Calculated properties

Task: estimate the HSE03 result for LaIr2B2N (space group I4/mmm, no. 139).
Answer: stiffness matrix element C33 376.9 GPa, stiffness matrix element C44 96.34 GPa, Poisson's ratio νH in the Hill approximation 0.313, longitudinal sound speed in the polycrystalline material 5.623 km/s, polycrystalline transverse sound velocity 2.936 km/s and Debye temperature ΘD from the average sound velocity 419.6 K

Q: What does DFT (PBEsol) give for LaMo2Sn2C (space group P4/mmm, no. 123)?
A: The stiffness matrix element C33 is 202.9 GPa, the stiffness matrix element C44 is 73.63 GPa, the Poisson's ratio νH in the Hill approximation is 0.274, the longitudinal sound speed in the polycrystalline material is 5.441 km/s, the polycrystalline transverse sound velocity is 3.038 km/s and the Debye temperature ΘD from the average sound velocity is 377.8 K.

Q: What does DFT (PBEsol) give for CdInPS (space group R3m)?
A: The stiffness matrix element C33 is 110.4 GPa, the stiffness matrix element C44 is 21.27 GPa, the Poisson's ratio νH in the Hill approximation is 0.326, the longitudinal sound speed in the polycrystalline material is 4.497 km/s, the polycrystalline transverse sound velocity is 2.283 km/s and the Debye temperature ΘD from the average sound velocity is 260.1 K.

Q: What does DFT (PBEsol) give for ordered Mg0.5Zn0.5SiSb2 (space group I-4, no. 82)?
A: The stiffness matrix element C33 is 70.74 GPa, the stiffness matrix element C44 is 31.95 GPa, the maximum phonon frequency at Γ (simulation cell) is 334.5 cm⁻¹, the Poisson's ratio νH in the Hill approximation is 0.295, the longitudinal sound speed in the polycrystalline material is 4.257 km/s and the polycrystalline transverse sound velocity is 2.293 km/s.

Q: What does DFT (PBEsol) give for LaPd3Si (space group P4mm)?
A: The stiffness matrix element C33 is 193.2 GPa, the stiffness matrix element C44 is 52.97 GPa, the intraband plasma frequency ωp (isotropic average) is 4.147 eV, the intraband plasma frequency ωp (E ∥ ab) is 3.598 eV, the ωp ∥ c is 5.071 eV and the direction-averaged ρλ is 15.31 10⁻¹⁶ Ω m².

Task: estimate the optB88-vdW result for Y3OsZn2 (space group P4/mmm).
Answer: stiffness matrix element C33 96.60 GPa, stiffness matrix element C44 46.55 GPa, Poisson's ratio νH in the Hill approximation 0.291, longitudinal sound speed in the polycrystalline material 4.153 km/s, polycrystalline transverse sound velocity 2.254 km/s and Debye temperature ΘD from the average sound velocity 268.1 K

Q: What does DFT (PBEsol) give for Cs4Sn3PbSb4 (space group P3m1)?
A: The stiffness matrix element C33 is 28.75 GPa, the stiffness matrix element C44 is 15.42 GPa, the maximum phonon frequency at Γ (simulation cell) is 157.9 cm⁻¹, the ΔE_mix vs. P3m1 CsSnSb and P3m1 CsPbSb is 0.550 meV per atom, the Poisson's ratio νH in the Hill approximation is 0.276 and the longitudinal sound speed in the polycrystalline material is 2.639 km/s.

Q: What does DFT (PBEsol) give for ZnCd3Zr4Bi4 (space group I4mm)?
A: The stiffness matrix element C33 is 132.4 GPa, the stiffness matrix element C44 is 26.06 GPa, the Poisson's ratio νH in the Hill approximation is 0.313, the longitudinal sound speed in the polycrystalline material is 3.476 km/s, the polycrystalline transverse sound velocity is 1.812 km/s and the Debye temperature ΘD from the average sound velocity is 209.7 K.

Task: estimate the DFT (PBEsol) result for KNiF2Cl2 (space group P4/mmm).
Answer: stiffness matrix element C33 83.72 GPa, stiffness matrix element C44 23.12 GPa, Poisson's ratio νH in the Hill approximation 0.268, longitudinal sound speed in the polycrystalline material 5.477 km/s, polycrystalline transverse sound velocity 3.084 km/s and Debye temperature ΘD from the average sound velocity 388.9 K

Task: estimate the DFT (PBEsol) result for Sr2AgAs (space group R-3m).
Answer: stiffness matrix element C33 27.07 GPa, stiffness matrix element C44 20.89 GPa, Poisson's ratio νH in the Hill approximation 0.264, longitudinal sound speed in the polycrystalline material 3.234 km/s, polycrystalline transverse sound velocity 1.831 km/s and Debye temperature ΘD from the average sound velocity 189.5 K

Task: estimate the DFT (PBEsol) result for SrScAg2 (space group P4/mmm).
Answer: stiffness matrix element C33 93.25 GPa, stiffness matrix element C44 25.20 GPa, intraband plasma frequency ωp (isotropic average) 4.374 eV, intraband plasma frequency ωp (E ∥ ab) 4.654 eV, ωp ∥ c 3.751 eV and direction-averaged ρλ 11.22 10⁻¹⁶ Ω m²

Q: What does DFT (PBEsol) give for Y4P3Se (space group I4/mmm, no. 139)?
A: The stiffness matrix element C33 is 224.6 GPa, the stiffness matrix element C44 is 45.27 GPa, the Poisson's ratio νH in the Hill approximation is 0.223, the longitudinal sound speed in the polycrystalline material is 5.980 km/s, the polycrystalline transverse sound velocity is 3.573 km/s and the Debye temperature ΘD from the average sound velocity is 418.7 K.